Calculated properties

LDA gives Ge1 In1 Pu2 (P4/mmm) (remark: not the ground state) an average DOS within approximately ±0.4 eV of the Fermi level of 2.334 states/eV per atom, a highest Gamma-point phonon wavenumber of the calculated cell of 163.7 cm-1 and a largest local magnetic moment (spin contribution) of 5.036 μB.